Simulation summary

LAK on r2SCAN geometries gives a Ga atom (bonded to 5 O; 3.89 Å from the defect) at an O vacancy (charge 0; the missing O was bonded to 2 In and 1 Zn; nearest metals In at 1.9 Å, Zn at 2.3 Å, Zn at 2.6 Å, In at 2.7 Å and Zn at 3.2 Å) in In-Ga-Zn oxide (amorphous, 2:1:2 metal atomic ratio) (remark: such values missed their lab check; a learned potential made the glass; it may ionize in a larger cell) a quadrupole coupling C_Q of ⁷¹Ga of -18.5 MHz. DFT (r2SCAN) gives a Ga atom (bonded to 4 O; 2.73 Å from the defect) at interstitial H (charge -1; as H on metal; nearest metals Ga at 1.5 Å, Zn at 2.1 Å, Ga at 2.7 Å, Zn at 2.9 Å and Ga at 3.1 Å) in gallium zinc oxide (amorphous, 1 Ga per 1 Zn) (remark: such values missed their lab check; a learned potential made the glass; usually not the lowest form at this charge) a quadrupole coupling C_Q of ⁷¹Ga of -11.4 MHz and a field-gradient asymmetry η of 0.83.